Simulation summary

According to HSE, Te substituting for Ca in CaF2 (Fm-3m) (1 in 8) has a substitutional energy of 10.10 eV.

At the r²SCAN level, a (11-20)-oriented film of Zr4GeC2As (about 8 Å thick, with Sc for the outermost Zr) shows a workfunction of 3.23 eV.

According to GGA-PBEsol, tetragonal CaNiAgGe (No. 129) has a bulk modulus of 58 GPa.

At the HSEsol level, an iron-on-cobalt substitution (Fe(Co)) (site 2 of 3) in orthorhombic Co5Ni6Cu (No. 65) (1 in 15) shows a largest atomic spin magnetic moment of 3.348 μ_B.

At the GAM level, the neutral titanium vacancy (V(Ti)) in tetragonal TiRh2Pd (No. 123) (32-atom cell, from the pure elements) shows an E_f of 4.31 eV.

At the HSE level, a phosphorus-on-nitrogen substitution (P(N)) (site 3 of 5) in monoclinic Ga5AlN5As (No. 8) (1 in 15) shows a DOS near E_F (about ±0.4 eV) of 0.027 states/eV per atom.

At the HSE level, tetragonal YPdAuAg (No. 119) (remark: doubtful: it includes the strain energy of another functional's geometry) shows a formation energy of -0.68 eV atom⁻¹.

At the r²SCAN level, Ga substituting for Cu in Cu2Al3 (P-3m1) (1 in 12) shows a DOS near E_F (about ±0.4 eV) of 0.264 states/eV per atom.

According to r²SCAN, a neutral arsenic antisite on the aluminum site (As(Al)) (next to 4 As) in monoclinic In5Al2As6Sb (No. 8) (28-atom cell) has a theoretical HOMO-LUMO gap of 0.023 eV.

According to r2SCAN+rVV10, the neutral titanium vacancy (V(Ti)) (site 2 of 3) in trigonal ZrTi5C6 (No. 164) (48-atom cell, from the pure elements) (remark: doubtful: the cell's symmetry or starting geometry may have kept it from a lower structure) has an E_f of 9.83 eV.

At the GGA-PBEsol level, tetragonal Fe3Co5 (No. 139) shows a DOS near E_F (about ±0.4 eV) of 1.304 states/eV per atom, an electron spin polarization in an energy window around E_F of -25.86 %, a Hill shear modulus of 80.36 GPa, a Hill-averaged Young's modulus of 213.5 GPa, a largest atomic spin magnetic moment of 2.529 μ_B and a Voigt-Reuss-Hill Poisson ratio ν_VRH of 0.328.

At the GGA-PBEsol level, a magnesium-on-lithium substitution (Mg(Li)) in orthorhombic LiB6C (No. 38) (1 in 8) shows a substitutional energy of 1.57 eV.

According to GGA-PBEsol, the (101) tetragonal TaWSi4 surface (No. 123) (12.0 Å film) has a workfunction of 5.02 eV.

According to HSE, the (11-20) surface of HgSbP (P3m1) (7.7 Å film) has a valence band maximum below the vacuum level of 4.58 eV.

In experiments on undoped InGaZnO4 (R-3m), the band gap is 3.5 eV (single crystal). According to HSE, a tungsten-on-indium substitution (W(In)) in rhombohedral InGaZnO4 (No. 160) (1 in 4) (remark: doubtful: the moment doesn't fit the electron count, so bands are partly filled on this k-mesh) has a theoretical maximum gap around the Fermi energy of 2.536 eV, a theoretical HOMO-LUMO gap of 0.000 eV, a net spin magnetic moment per cell of 2.771 μ_B and a largest atomic spin magnetic moment of 2.222 μ_B.

At the BEEF-vdW level, a phosphorus-on-silicon substitution (P(Si)) (site 1 of 5) in trigonal Ti3Si5C8 (No. 156) (20% P) (remark: doubtful) shows a net spin magnetic moment per cell of 0.309 μ_B and a largest atomic spin magnetic moment of 0.100 μ_B.

According to HSE, the (010) monoclinic BaScCuSe3 surface (No. 11) (6.0 Å film) has a theoretical E_g of 1.84 eV.

At the GGA-PBEsol level, HgZn4SSe4 (F222) shows an atomic volume of 22.9 Å³/atom.

At the r2SCAN+SOC level, As substituting for Al in Ti2AlN (P63/mmc) (1 in 8) shows a substitutional energy of -0.10 eV.

According to PET-OMat-S (machine-learned potential), an arsenic-on-tellurium substitution (As(Te)) in 1T-SiTe2 (1 in 36) (remark: doubtful: it includes the strain energy of another functional's geometry) has a substitutional energy of 0.55 eV.

According to MACE-MPA-0 (machine-learned potential), the neutral tellurium vacancy (V(Te)) (site 8 of 8) in trigonal Ti2Pd3Te8Se2 (No. 156) (45-atom cell, from the pure elements) (remark: doubtful: it includes the strain energy of another functional's geometry) has an E_f of 1.33 eV.

According to r2SCAN+rVV10, the (001) tetragonal CrBr2 surface (No. 136) (9.4 Å film) has a surface energy per unit area of 0.65 J m-2.

At the r²SCAN level, orthorhombic Ag7AuSn (No. 44) shows a DOS near E_F (about ±0.4 eV) of 0.257 states/eV per atom and an alloy formation enthalpy from the I4/mmm parent compounds Au8Sn and Ag8Sn of -23.49 meV/atom.

According to r²SCAN, the neutral arsenic vacancy (V(As)) in tetragonal ScPd7As2 (No. 139) (30-atom cell) has a mean outward relaxation of the nearest neighbours around the defect of -0.048 Å and a maximum atomic displacement in the host lattice of 0.107 Å.